crystal	case	functional	widest Br–Ga–C angle [°]
gaseous GaBr3(CO)⁺	doublet, cation of: tribromo(carbonyl)gallium	ωB97X-D3(BJ)	106